Computed values

With PET-MAD-S 1.6 (machine-learned potential), we obtain for Zn$_6$S$_2$Te$_3$Se (No. 1) a transverse sound velocity v$_t$ of the polycrystalline aggregate of 2.309 km/s and a Debye temperature from elastic wave velocities of 264.7 K. Calculations on CaCu$_4$SbAs (No. 65) with PET-OMat-S (machine-learned potential) yield a transverse sound velocity v$_t$ of the polycrystalline aggregate of 1.863 km/s and a Debye temperature from elastic wave velocities of 242.4 K. With PET-OMAD-S (machine-learned potential), we obtain for Nb$_6$TeSe (No. 200) a transverse sound velocity v$_t$ of the polycrystalline aggregate of 3.038 km/s and a Debye temperature from elastic wave velocities of 389.8 K. Calculations on Ge$_4$Sn$_4$Se$_3$STe$_4$ (No. 6) with PET-OMAD-S (machine-learned potential) yield a transverse sound velocity v$_t$ of the polycrystalline aggregate of 1.801 km/s and a Debye temperature from elastic wave velocities of 201.9 K. Calculations on LaLu$_7$Si$_8$O$_{28}$ (No. 1) with PBEsol yield a transverse sound velocity v$_t$ of the polycrystalline aggregate of 3.281 km/s and a Debye temperature from elastic wave velocities of 478.8 K. Calculations on CsPbIBr$_2$ (No. 36) with PBEsol yield a transverse sound velocity v$_t$ of the polycrystalline aggregate of 1.106 km/s and a Debye temperature from elastic wave velocities of 108.0 K. Calculations on Sc2HfZrRh12 (I4/mmm) with PET-OMat-S (machine-learned potential) yield a transverse sound velocity v$_t$ of the polycrystalline aggregate of 2.948 km/s and a Debye temperature from elastic wave velocities of 395.4 K. Calculations on Nb$_5$Cr$_4$Fe (No. 123) with PBEsol yield a transverse sound velocity v$_t$ of the polycrystalline aggregate of 2.828 km/s and a Debye temperature from elastic wave velocities of 391.2 K.